Compound  System  Theory  Remark  Shortest Ru_ads–Zr_surf bond distance [angstrom]  Shortest C_ads–Zr_surf bond distance [angstrom]  Largest-magnitude change in Ru-C bond length on adsorption (signed) [angstrom]  Largest C-C bond length change, adsorbed minus free molecule [angstrom]
RuCp2 adsorbed on fluorinated monoclinic ZrO2(-111), with 18.0 F per nm²  coverage 0.75 per nm², intact  r2SCAN+rVV10  the surface is metastable, as it has a lower form; a bond of the surface opens  2.86  2.74  0.037  0.013